Calculated properties

We ran DFT-PBEsol on the Zn_Li defect in CsLiHgSe2 (space group I-4m2, No. 119) (1/5 substitution) and found that its substitutional energy is 2.01 eV.
We ran DFT-PBEsol on Si substituting for P in CsPO2H2 (space group Pnma) (1 in 8) and found that its substitutional energy is 2.15 eV.
We ran DFT-r2SCAN on the Fe_Ru defect in SrRu2GeAs (space group I4mm, No. 107) (1/10 substitution) and found that its substitutional energy is 1.23 eV.
When the I_S defect (site 2 of 3) in ordered Mg0.5Cd0.5S0.75Se0.25 (space group P3m1, No. 156) (1/12 substitution) is calculated with DFT-PBEsol, the substitutional energy is 1.87 eV.
We ran DFT-r2SCAN on the Ti_Zr defect in Hf3Zr3FeBi2 (space group P31m, No. 157) (1/9 substitution) and found that its substitutional energy is 0.33 eV.
We ran DFT-PBEsol on the Bi_Mg defect (4-fold site) in RbMg4Sb3 (space group R-3m, No. 166) (1/16 substitution) and found that its substitutional energy is 1.83 eV.
When the Ni_Pt defect (site 1 of 4) in Pt7In3 (space group P-1, No. 2) (1/21 substitution) is calculated with optPBE-vdW (remark: doubtful: it includes the strain energy of another functional's geometry), the substitutional energy is 0.34 eV.
When the Zr_Hf defect in Ti2Hf2MoC5 (space group R-3m, No. 166) (1/8 substitution) is calculated with vdW-DF3-opt1 (remark: doubtful: it includes the strain energy of another functional's geometry), the substitutional energy is 0.23 eV.
We ran DFT-HSE06 on Zr substituting for Ta in Ta3Cu (space group Pm-3n) (1 in 24) and found that its substitutional energy is -0.08 eV.
We ran DFT-HSE06 on the As_S defect (site 1 of 2) in ordered PbS0.4Se0.2Te0.4 (space group C2, No. 5) (1/6 substitution) (remark: doubtful: it includes the strain energy of another functional's geometry) and found that its substitutional energy is 1.58 eV.
When the Pd_Cu defect (site 2 of 5) in SrZrCu10 (space group Pmmm, No. 47) (1/20 substitution) is calculated with DFT-PBEsol, the substitutional energy is -0.90 eV.
We ran DFT-r2SCAN on the As_Ge defect in Pd7InGe2 (space group Fmmm, No. 69) (1/6 substitution) and found that its substitutional energy is 0.22 eV.
We ran r2SCAN+SOC on the Ti_Nb defect in NbRu2Ni (space group P4/mmm, No. 123) (1/8 substitution) (remark: doubtful: it includes the strain energy of another functional's geometry) and found that its substitutional energy is -0.34 eV.
We ran r2SCAN+SOC on the Si_Sb defect (4-fold site) in LaCuPdSb2 (space group Cmme, No. 67) (1/12 substitution) (remark: doubtful: it includes the strain energy of another functional's geometry) and found that its substitutional energy is 0.12 eV.
We ran DFT (LDA) on the Al_Cr defect in hexagonal Cr2N (1/18 substitution) (remark: doubtful: it includes the strain energy of another functional's geometry) and found that its substitutional energy is 0.11 eV.
We ran r2SCAN+rVV10 on the Co_Cu defect (site 1 of 2) in Cu3SbS4 (space group Pmn2_1, No. 31) (1/12 substitution) (remark: doubtful: it includes the strain energy of another functional's geometry) and found that its substitutional energy is 0.46 eV.